With PBEsol, we obtain for monoclinic CuKH2 (C2/m, No. 12) an E_f of -0.17 eV/atom.